Relaxed structures from a DFT study of interstitial O near the interface of amorphous HfO2 on amorphous In3GaZn2O8

They can include metastable forms and reference structures, such as a clean host or a free molecule. Learned potentials proposed many of the starting structures, and made any amorphous part.

A periodic cell (Ga10Hf40In30O161Zn20, charge -2), relaxed in HSE06:
261
Lattice="11 0 0 0 11 0 0 0 26.6804" pbc="T T T"
In 1.778 9.255 0.165
O 4.134 5.872 0.256
O 5.141 10.982 0.536
O 5.285 3.697 0.606
Ga 0.907 4.058 0.733
O 3.516 8.333 0.747
In 9.604 1.835 0.907
Zn 5.203 1.844 1.047
O 10.575 5.384 0.964
O 0.555 7.718 1.026
Zn 6.991 7.506 1.54
O 7.461 9.621 1.541
O 7.093 5.465 1.605
O 8.985 7.388 1.615
In 9.662 9.438 1.779
In 1.937 0.931 1.879
O 0.622 2.568 1.885
O 0.736 10.173 1.853
O 1.986 5.015 1.999
In 4.836 9.53 1.983
In 3.704 6.519 2.126
Zn 7.226 0.394 2.303
O 3.584 2.116 2.435
Zn 5.912 4.115 2.393
In 8.967 5.285 2.404
Ga 0.783 6.433 2.368
O 9.268 0.433 2.473
O 6.471 2.221 2.623
O 9.211 3.22 2.793
O 5.378 7.653 2.816
O 3.116 10.422 2.953
Zn 3.082 3.788 3.253
O 2.147 7.333 3.282
O 4.631 5.053 3.506
O 5.771 10.677 3.588
O 10.572 5.989 3.681
In 1.556 9.233 3.664
Zn 4.25 0.878 3.83
O 10.3 9.12 3.896
Zn 7.802 2.439 3.985
In 0.05 3.35 3.976
O 0.669 1.291 4.322
O 7.986 5.649 4.311
In 9.961 0.131 4.512
In 5.8 6.556 4.66
In 9.279 7.405 4.662
O 1.9 3.938 4.767
O 7.309 8.087 4.892
O 8.034 0.658 4.965
In 6.636 9.918 5.325
O 3.491 1.297 5.516
O 7.119 3.09 5.719
O 9.862 3.674 5.651
O 3.856 6.888 5.709
O 1.857 9.272 5.735
Ga 8.147 4.643 5.874
In 1.545 1.125 6.24
In 2.629 5.24 6.191
O 6.34 5.498 6.364
O 4.754 9.682 6.366
O 10.668 0.014 6.534
Ga 3.354 8.451 6.514
O 9.916 7.904 6.564
Ga 4.268 0.385 6.914
Zn 5.536 3.588 6.863
In 7.639 1.401 6.95
Zn 0.332 9.157 6.961
O 7.444 10.34 7.214
O 5.58 1.555 7.406
O 3.851 4.23 7.483
O 8.834 5.278 7.49
O 1.053 5.482 7.477
In 10.604 3.949 7.664
O 2.744 0.273 7.92
O 0.863 2.226 7.924
Ga 9.15 7.024 7.936
O 9.089 2.283 8.076
Zn 6.369 6.039 8.171
O 2.825 8.089 8.253
In 10.318 0.554 8.561
O 7.541 7.534 8.743
O 6.341 4.062 8.821
O 0.486 9.739 8.864
Zn 1.483 6.698 8.958
In 7.036 9.643 9.091
O 10.412 6.993 9.285
Zn 5.435 1.306 9.413
Zn 2.148 1.896 9.351
In 4.31 4.439 9.523
In 2.629 9.766 9.517
O 5.028 10.376 9.583
O 7.3 1.223 9.739
In 8.034 3.328 9.736
O 9.043 10.016 9.734
O 10.043 4.204 9.791
O 5.268 6.399 9.827
O 3.994 2.433 9.893
O 2.662 5.614 10.231
Ga 10.502 8.773 10.243
O 10.426 1.174 10.513
O 2.318 0.417 10.743
O 1.324 7.994 10.697
Ga 9.791 5.875 10.762
In 6.995 7.029 10.989
In 3.759 7.149 11.119
O 1.644 2.928 11.171
O 8.002 5.241 11.159
O 6.658 9.053 11.165
In 8.535 0.551 11.259
O 9.152 7.63 11.315
O 3.576 9.117 11.505
Ga 5.166 10.1 11.544
In 10.608 3.001 11.585
Zn 0.754 0.352 11.839
O 8.512 2.68 11.761
In 3.556 1.892 11.924
O 4.037 4.035 12.113
In 2.025 4.745 12.089
O 10.869 5.212 12.146
O 10.785 9.658 12.057
O 5.419 0.863 12.227
O 5.39 6.734 12.541
In 1.298 8.289 12.755
Zn 8.023 4.179 12.895
O 10.797 1.472 13.142
O 2.578 6.554 13.131
In 9.104 8.766 13.069
O 8.08 10.687 13.051
Ga 4.956 5.082 13.268
O 2.604 0.983 13.556
O 5.195 9.829 13.644
O 6.38 4.098 13.808
O 10.68 7.464 13.835
O 1.191 3.875 13.908
Zn 5.845 8.024 14.006
O 7.71 7.722 14.09
Hf 6.333 0.406 14.222
Hf 10.95 5.544 14.337
Zn 3.365 10.345 14.327
O 9.193 4.541 14.395
O 2.235 8.757 14.568
Zn 9.747 0.695 14.694
Hf 1.155 1.986 14.677
O 4.294 5.297 14.993
O 5.201 1.932 15.088
Hf 3.082 6.992 15.311
O 8.029 0.481 15.41
O 0.453 10.911 15.362
Zn 8.266 6.748 15.6
O 10.42 2.408 15.661
O 4.847 7.963 15.688
Hf 5.796 3.92 15.785
O 1.46 5.845 15.763
O 5.79 10.734 16.14
O 2.433 2.372 16.202
O 9.983 5.955 16.204
O 3.079 10.702 16.279
O 7.461 2.842 16.395
Hf 9.251 3.861 16.428
O 6.905 5.487 16.386
Hf 1.331 9.723 16.692
Hf 4.296 1.216 16.819
O 2.334 7.817 17.119
O 7.606 7.971 17.066
Hf 5.766 8.947 17.219
Hf 7.761 0.964 17.34
O 4.602 3.418 17.322
O 10.731 8.299 17.374
O 0.123 4.137 17.564
Hf 0.618 6.425 17.591
O 9.439 10.725 17.679
Hf 2.004 3.339 17.881
O 9.226 2.127 18.236
O 8.637 4.706 18.185
O 5.885 1.282 18.257
Hf 7.068 6.04 18.359
Hf 9.009 8.843 18.364
O 5.301 7.413 18.471
O 7.186 10.067 18.516
O 1.253 10.695 18.456
O 3.325 1.894 18.64
O 4.48 9.909 18.556
O 2.176 5.207 18.672
O 0.861 2.169 19.086
Hf 10.464 0.606 19.231
O 5.98 4.792 19.297
Hf 5.198 2.997 19.437
Hf 10.047 3.739 19.428
O 10.696 5.939 19.464
O 8.327 7.22 19.497
Hf 3.712 8.198 19.578
O 1.595 7.783 19.774
O 10.033 9.511 19.978
Hf 2.478 0.697 20.073
Hf 5.896 10.759 20.058
O 6.839 2.381 20.365
Hf 1.544 5.823 20.611
O 4.486 1.079 20.687
O 9.805 2.004 20.711
O 8.695 4.552 20.714
O 3.672 6.548 20.722
O 2.719 9.786 20.793
O 0.613 0.224 20.981
O 0.475 4.048 20.985
O 5.065 9.07 20.966
O 4.314 3.724 21.162
Hf 9.283 6.388 21.164
Hf 0.717 9.11 21.206
O 7.331 10.624 21.373
O 2.272 1.988 21.631
O 0.112 7.029 21.828
Hf 7.45 3.432 21.92
Hf 0.315 2.191 22.064
O 7.979 7.619 22.084
Hf 4.37 5.476 22.343
O 6.404 5.154 22.417
O 2.217 5.611 22.51
Hf 4.103 2.167 22.665
Hf 3.913 9.167 22.735
Hf 8.188 9.53 22.714
O 1.977 8.574 22.825
O 10.197 9.402 22.779
O 6.164 2.25 22.996
O 4.236 0.075 23.102
O 8.89 5.448 23.085
O 4.926 7.389 23.307
O 8.708 2.707 23.35
O 0.451 0.732 23.668
O 4.037 4.007 23.699
O 0.308 3.288 23.787
Hf 7.253 6.554 23.815
Hf 1.306 6.864 23.811
O 2.914 1.719 24.342
O 7.439 8.536 24.34
O 8.592 10.917 24.266
Hf 9.585 4.219 24.604
Hf 7.206 1.727 24.733
Hf 10.458 10.289 24.686
O 6.177 10.889 24.812
O 10.926 5.904 24.935
O 2.828 6.454 24.903
O 3.787 9.261 24.875
O 5.755 5.718 25.062
Hf 1.11 1.956 25.201
O 0.566 8.528 25.198
Hf 4.192 0.309 25.256
O 5.209 2.16 25.406
O 8.441 6.114 25.538
O 7.935 3.463 25.608
Hf 4.485 7.413 25.611
Hf 4.107 4.187 25.738
Hf 7.307 9.842 26.099
O 10.851 0.594 26.19
O 10.576 3.179 26.219
O 2.245 3.502 26.238
O 9.335 9.149 26.258
Hf 10.085 7.115 26.383
O 2.427 0.325 26.513
Zn 6.923 4.866 26.465
O 6.108 8.226 26.579
O 7.88 0.921 26.659

A periodic cell (Ga10Hf40In30O161Zn20, charge +1, net moment 1 μB), relaxed in HSE06:
261
Lattice="11 0 0 0 11 0 0 0 26.6804" pbc="T T T"
In 1.821 9.181 0.195
O 4.181 5.515 0.321
O 5.029 4.365 0.504
O 5.196 10.834 0.479
O 3.533 8.137 0.713
Ga 0.854 4.064 0.784
In 9.587 1.84 0.952
O 10.544 5.377 0.961
O 0.556 7.702 1.048
Zn 5.188 1.715 1.113
O 7.468 9.604 1.547
O 7.13 5.431 1.566
O 8.994 7.384 1.602
Zn 7.018 7.489 1.556
In 1.919 0.908 1.838
In 9.664 9.432 1.776
O 0.738 10.155 1.825
O 0.624 2.556 1.913
O 1.978 5.032 2.006
In 4.862 9.441 1.957
In 3.665 6.494 2.189
Zn 7.252 0.351 2.367
O 3.615 2.083 2.362
O 6.509 2.286 2.442
Zn 5.959 4.141 2.392
In 8.979 5.275 2.428
Ga 0.77 6.443 2.407
O 9.266 0.419 2.482
O 9.207 3.199 2.79
O 5.38 7.589 2.81
O 3.122 10.369 2.864
Zn 3.083 3.74 3.248
O 2.128 7.352 3.31
O 4.63 5.009 3.469
O 5.758 10.682 3.548
O 10.556 5.994 3.7
In 1.535 9.255 3.683
Zn 4.179 0.792 3.824
O 10.296 9.115 3.889
Zn 7.775 2.445 3.952
In 0.052 3.291 4.005
O 0.679 1.23 4.318
O 7.965 5.639 4.302
In 9.941 0.111 4.536
O 1.906 3.919 4.745
In 5.803 6.549 4.683
In 9.271 7.407 4.682
O 7.998 0.662 4.917
O 7.301 8.095 4.853
In 6.625 9.916 5.319
O 3.472 1.273 5.493
O 9.849 3.641 5.646
O 7.099 3.086 5.674
O 3.847 6.875 5.684
O 1.862 9.3 5.743
Ga 8.143 4.631 5.87
In 2.621 5.22 6.188
In 1.537 1.068 6.257
O 4.748 9.676 6.335
O 6.345 5.488 6.369
Ga 3.354 8.438 6.509
O 10.645 10.992 6.54
O 9.917 7.9 6.574
Ga 4.271 0.38 6.899
In 7.638 1.407 6.93
Zn 5.533 3.584 6.862
Zn 0.337 9.14 6.98
O 7.45 10.346 7.194
O 5.58 1.554 7.383
O 3.849 4.225 7.479
O 8.845 5.266 7.477
O 1.049 5.459 7.471
In 10.602 3.927 7.664
O 2.763 0.264 7.921
O 0.859 2.198 7.925
Ga 9.173 7.001 7.949
O 9.083 2.281 8.069
Zn 6.381 6.035 8.175
O 2.828 8.076 8.249
In 10.306 0.545 8.561
O 7.56 7.522 8.749
O 6.346 4.062 8.818
O 0.503 9.736 8.875
Zn 1.493 6.67 8.954
In 7.058 9.629 9.074
Zn 2.159 1.894 9.344
O 10.444 6.977 9.291
Zn 5.439 1.298 9.387
In 4.313 4.445 9.515
In 2.645 9.759 9.519
O 5.056 10.359 9.576
O 7.301 1.222 9.726
In 8.029 3.324 9.742
O 9.056 10.007 9.727
O 10.043 4.2 9.796
O 5.269 6.406 9.819
O 4.007 2.435 9.882
Ga 10.523 8.759 10.239
O 2.665 5.602 10.255
O 10.426 1.165 10.513
O 2.343 0.416 10.743
O 1.365 7.992 10.717
Ga 9.806 5.861 10.779
In 6.998 7.023 10.983
In 3.749 7.166 11.092
In 8.521 0.538 11.238
O 1.661 2.916 11.197
O 8.012 5.239 11.189
O 6.71 9.065 11.188
O 9.176 7.619 11.296
O 3.612 9.126 11.53
Ga 5.2 10.101 11.529
In 10.617 2.998 11.563
Zn 0.749 0.332 11.783
O 8.522 2.664 11.766
In 3.591 1.892 11.901
O 4.041 4.025 12.148
In 2.037 4.733 12.122
O 10.799 9.643 12.074
O 5.46 0.864 12.224
O 10.877 5.186 12.178
O 5.373 6.742 12.528
In 1.276 8.253 12.782
Zn 8.046 4.155 12.911
In 9.099 8.735 13.04
O 10.838 1.479 13.139
O 8.176 10.712 13.083
O 2.552 6.546 13.206
Ga 4.974 5.094 13.267
O 2.679 0.971 13.564
O 5.23 9.852 13.671
O 6.4 4.114 13.821
O 10.653 7.42 13.853
O 1.213 3.846 13.966
Zn 5.835 8.026 13.981
O 7.696 7.716 14.07
Hf 6.33 0.451 14.22
Zn 3.404 10.291 14.329
O 9.258 4.398 14.439
Hf 10.962 5.503 14.381
Zn 9.694 0.6 14.498
Hf 1.251 1.908 14.618
O 2.177 8.772 14.626
O 4.323 5.333 15.011
O 5.175 1.957 15.093
Hf 3.076 6.994 15.332
O 0.418 0.028 15.404
O 8.03 0.538 15.392
O 10.302 2.465 15.577
Zn 8.288 6.826 15.598
O 4.829 8.001 15.668
Hf 5.778 3.924 15.777
O 1.453 5.87 15.828
O 2.38 2.364 16.228
O 9.947 5.976 16.229
O 5.813 10.794 16.173
O 3.067 10.727 16.262
O 7.042 5.418 16.379
O 7.394 2.834 16.454
Hf 9.105 3.964 16.535
Hf 1.323 9.749 16.681
Hf 4.283 1.234 16.84
O 7.573 7.98 17.066
O 2.374 7.861 17.206
Hf 5.738 8.977 17.2
Hf 7.733 0.952 17.319
O 4.574 3.427 17.314
O 10.724 8.326 17.372
O 0.07 4.121 17.557
Hf 0.603 6.454 17.634
O 9.41 10.734 17.683
Hf 1.971 3.357 17.89
O 9.245 2.157 18.169
O 5.879 1.297 18.305
O 8.596 4.741 18.294
Hf 7.024 6.098 18.348
O 5.262 7.439 18.439
Hf 8.988 8.856 18.367
O 4.437 9.941 18.527
O 7.161 10.059 18.522
O 1.242 10.711 18.452
O 3.311 1.92 18.658
O 2.119 5.223 18.691
O 0.852 2.178 19.108
Hf 10.445 0.61 19.224
O 5.935 4.841 19.275
Hf 5.196 3.033 19.414
Hf 10.043 3.731 19.458
O 10.662 5.918 19.494
O 8.298 7.232 19.503
Hf 3.598 8.216 19.466
O 1.5 7.779 19.762
O 9.995 9.531 19.985
Hf 5.859 10.741 20.041
Hf 2.443 0.711 20.067
O 6.783 2.453 20.469
Hf 1.507 5.831 20.643
O 3.607 6.572 20.63
O 4.46 1.074 20.706
O 9.779 1.991 20.693
O 8.704 4.521 20.772
O 2.667 9.778 20.766
O 5.004 9.079 20.928
O 0.584 0.233 20.986
O 0.469 4.035 21.028
O 4.255 3.739 21.098
Hf 9.27 6.383 21.151
Hf 0.665 9.115 21.219
O 7.27 10.647 21.394
O 2.239 1.978 21.669
O 0.083 7.029 21.853
Hf 7.439 3.476 21.99
Hf 0.276 2.177 22.075
O 8.014 7.652 22.099
Hf 4.382 5.55 22.211
O 6.399 5.224 22.379
O 2.255 5.687 22.544
Hf 4.099 2.196 22.562
Hf 3.859 9.211 22.666
Hf 8.16 9.572 22.722
O 1.941 8.611 22.845
O 10.179 9.427 22.8
O 4.106 0.138 23.133
O 8.871 5.417 23.088
O 6.112 2.343 23.195
O 4.772 7.399 23.251
O 8.756 2.671 23.361
O 4.059 4.09 23.587
O 0.545 0.706 23.699
O 0.322 3.273 23.811
Hf 7.291 6.589 23.789
Hf 1.331 6.895 23.863
O 7.317 8.596 24.318
O 8.612 10.966 24.254
O 3.094 1.979 24.489
Hf 9.617 4.244 24.611
Hf 10.466 10.279 24.706
O 6.182 0.004 24.798
Hf 7.36 1.72 24.751
O 10.933 5.906 24.931
O 3.877 9.273 24.854
O 5.801 5.847 25.022
O 2.757 6.534 25.119
Hf 1.066 1.946 25.23
O 0.56 8.535 25.231
Hf 4.214 0.293 25.252
Hf 3.935 3.789 25.514
O 8.466 6.18 25.509
Hf 4.517 7.407 25.5
O 7.922 3.523 25.585
O 5.196 2.213 25.882
Hf 7.237 9.849 26.126
O 10.841 0.599 26.207
O 10.547 3.151 26.226
O 9.291 9.152 26.232
O 2.145 3.447 26.302
Zn 6.987 5.013 26.377
Hf 10.091 7.136 26.394
O 2.443 0.27 26.468
O 6.076 8.198 26.624
O 7.897 0.923 26.657

A periodic cell (Ga10Hf40In30O161Zn20, charge -1, net moment 1 μB), relaxed in HSE06:
261
Lattice="11 0 0 0 11 0 0 0 26.6804" pbc="T T T"
In 1.758 9.273 0.237
O 4.252 5.806 0.3
O 5.362 3.563 0.441
O 5.254 10.87 0.422
Zn 6.016 1.683 0.715
Ga 0.886 4.082 0.729
O 3.504 8.302 0.719
In 9.65 1.829 0.948
O 10.555 5.415 0.936
O 0.435 7.811 1.102
Zn 6.942 7.435 1.526
O 7.037 5.35 1.575
O 8.904 7.359 1.585
O 7.445 9.655 1.553
In 9.671 9.405 1.779
In 2.002 0.989 1.873
O 0.614 2.587 1.873
O 0.754 10.248 1.887
O 1.956 5.062 1.984
In 4.865 9.533 1.976
In 3.683 6.52 2.121
Zn 5.799 3.991 2.34
In 8.927 5.284 2.386
Ga 0.75 6.467 2.382
O 9.294 0.409 2.473
O 3.547 2.191 2.529
O 6.512 2.154 2.58
Zn 7.304 0.257 2.667
O 9.215 3.224 2.773
O 5.373 7.642 2.796
O 3.159 10.425 2.9
Zn 3.018 3.826 3.307
O 2.132 7.371 3.255
O 4.626 5.035 3.461
O 10.533 5.985 3.668
In 1.579 9.279 3.665
O 5.729 10.626 3.676
Zn 4.261 0.925 3.809
O 10.286 9.105 3.884
Zn 7.816 2.499 3.971
In 0.028 3.367 3.994
O 0.649 1.322 4.345
O 7.955 5.637 4.295
In 9.976 0.117 4.527
In 5.786 6.521 4.643
In 9.263 7.397 4.674
O 1.845 3.996 4.804
O 8.017 0.637 4.905
O 7.286 8.06 4.9
In 6.6 9.86 5.412
O 3.476 1.264 5.518
O 9.814 3.67 5.65
O 7.087 3.083 5.688
O 3.839 6.883 5.697
O 1.853 9.276 5.731
Ga 8.11 4.649 5.879
In 2.604 5.259 6.242
In 1.534 1.141 6.257
O 6.314 5.481 6.363
O 4.742 9.66 6.441
O 10.66 0.009 6.54
Ga 3.336 8.438 6.525
O 9.905 7.908 6.566
Ga 4.246 0.381 6.932
In 7.629 1.407 6.914
Zn 5.511 3.575 6.881
Zn 0.33 9.154 6.97
O 7.473 10.352 7.228
O 5.575 1.546 7.4
O 3.83 4.226 7.504
O 8.809 5.289 7.485
O 1.016 5.488 7.502
In 10.573 3.949 7.668
O 2.722 0.28 7.936
O 0.839 2.233 7.932
Ga 9.135 7.031 7.942
O 9.063 2.279 8.066
Zn 6.357 6.036 8.173
O 2.788 8.083 8.256
In 10.292 0.551 8.566
O 7.521 7.545 8.736
O 6.327 4.059 8.82
O 0.466 9.739 8.871
Zn 1.453 6.699 8.986
In 7.026 9.656 9.107
O 10.389 6.997 9.296
Zn 5.427 1.313 9.416
Zn 2.129 1.9 9.359
In 4.298 4.441 9.545
In 2.603 9.766 9.525
O 5.019 10.381 9.585
In 8.015 3.323 9.742
O 9.03 10.018 9.749
O 7.288 1.222 9.75
O 10.021 4.205 9.793
O 5.255 6.399 9.827
O 3.982 2.432 9.896
O 2.649 5.624 10.245
Ga 10.485 8.775 10.257
O 10.415 1.178 10.515
O 1.305 8 10.711
O 2.304 0.42 10.75
Ga 9.774 5.876 10.771
In 6.984 7.031 10.988
In 3.752 7.156 11.125
O 1.636 2.936 11.181
O 7.986 5.242 11.16
O 6.638 9.051 11.171
In 8.527 0.558 11.269
O 9.136 7.632 11.326
O 3.559 9.122 11.512
Ga 5.15 10.107 11.543
In 10.598 3.006 11.582
Zn 0.741 0.355 11.845
O 8.503 2.684 11.769
In 3.545 1.895 11.926
O 4.028 4.042 12.11
In 2.015 4.754 12.1
O 10.774 9.662 12.075
O 5.407 0.866 12.23
O 10.856 5.212 12.155
O 5.38 6.735 12.542
In 1.287 8.293 12.773
Zn 8.019 4.186 12.898
O 8.058 10.683 13.049
O 10.794 1.482 13.147
In 9.092 8.769 13.077
O 2.57 6.566 13.151
Ga 4.949 5.084 13.268
O 2.598 0.987 13.561
O 5.181 9.833 13.652
O 6.371 4.096 13.805
O 10.669 7.467 13.849
O 1.195 3.894 13.926
Zn 5.84 8.029 13.994
O 7.701 7.724 14.098
Hf 6.33 0.405 14.214
Zn 3.354 10.346 14.324
O 9.179 4.558 14.404
Hf 10.943 5.552 14.351
O 2.215 8.758 14.607
Zn 9.751 0.708 14.697
Hf 1.156 2 14.676
O 4.289 5.296 14.997
O 5.194 1.929 15.089
Hf 3.088 6.989 15.325
O 8.032 0.481 15.401
O 0.454 10.923 15.374
Zn 8.264 6.735 15.592
O 10.421 2.421 15.661
O 4.85 7.966 15.682
Hf 5.793 3.913 15.777
O 1.457 5.866 15.786
O 2.435 2.373 16.207
O 9.98 5.952 16.223
O 5.806 10.741 16.152
O 3.083 10.703 16.279
O 7.454 2.834 16.395
Hf 9.241 3.859 16.43
O 6.907 5.475 16.386
Hf 1.337 9.722 16.678
Hf 4.297 1.212 16.819
O 7.606 7.961 17.066
O 2.38 7.817 17.178
Hf 5.769 8.941 17.209
Hf 7.754 0.951 17.327
O 4.606 3.416 17.326
O 10.744 8.297 17.375
O 0.12 4.134 17.575
Hf 0.621 6.426 17.61
O 9.432 10.711 17.674
Hf 1.999 3.334 17.883
O 9.225 2.115 18.224
O 8.626 4.691 18.196
O 5.886 1.277 18.27
Hf 7.06 6.035 18.354
Hf 9.009 8.832 18.355
O 5.288 7.404 18.454
O 4.469 9.905 18.543
O 7.185 10.053 18.522
O 1.256 10.685 18.458
O 3.324 1.892 18.645
O 2.167 5.199 18.691
O 0.863 2.157 19.088
Hf 10.46 0.595 19.217
O 5.974 4.796 19.311
Hf 5.194 2.997 19.417
Hf 10.043 3.723 19.42
O 10.684 5.925 19.482
O 8.32 7.212 19.496
Hf 3.663 8.18 19.504
O 1.551 7.764 19.77
O 10.019 9.497 19.987
Hf 5.882 10.734 20.043
Hf 2.465 0.684 20.06
O 6.826 2.401 20.385
Hf 1.527 5.81 20.622
O 4.48 1.068 20.686
O 9.799 1.983 20.686
O 8.703 4.548 20.716
O 3.643 6.557 20.699
O 2.704 9.761 20.781
O 5.051 9.051 20.931
O 0.603 0.213 20.982
O 0.466 4.027 21.001
O 4.293 3.716 21.139
Hf 9.285 6.391 21.15
Hf 0.702 9.098 21.208
O 7.302 10.634 21.39
O 2.257 1.966 21.641
Hf 7.443 3.467 21.896
O 0.105 7.018 21.853
Hf 0.288 2.171 22.057
O 7.992 7.638 22.085
Hf 4.37 5.481 22.294
O 6.399 5.187 22.381
O 2.225 5.623 22.525
Hf 4.087 2.161 22.617
Hf 3.91 9.155 22.674
Hf 8.189 9.545 22.709
O 1.974 8.568 22.839
O 10.204 9.404 22.802
O 6.158 2.284 23.046
O 4.214 0.065 23.09
O 8.869 5.447 23.076
O 8.791 2.68 23.249
O 4.881 7.377 23.29
O 0.502 0.72 23.689
O 4.035 4.013 23.662
O 0.349 3.281 23.786
Hf 7.239 6.581 23.789
Hf 1.336 6.863 23.831
O 8.628 10.966 24.247
O 7.372 8.59 24.317
O 3.007 1.754 24.392
Hf 7.375 1.721 24.599
Hf 9.64 4.232 24.551
Hf 10.48 10.282 24.698
O 6.197 10.989 24.771
O 10.913 5.924 24.918
O 3.819 9.248 24.856
O 5.746 5.729 25.023
O 2.827 6.366 24.979
Hf 4.189 0.24 25.231
Hf 1.135 1.958 25.209
O 0.576 8.528 25.243
O 5.284 2.265 25.484
O 7.95 3.51 25.464
O 8.415 6.183 25.517
Hf 4.482 7.391 25.607
Hf 4.062 4.211 25.68
Hf 7.232 9.855 26.119
O 10.858 0.603 26.198
O 10.572 3.179 26.201
O 2.23 3.526 26.236
O 9.29 9.178 26.251
Zn 6.959 4.904 26.391
Hf 10.047 7.129 26.374
O 2.457 0.308 26.506
O 7.839 1.046 26.632
O 6.112 8.194 26.57
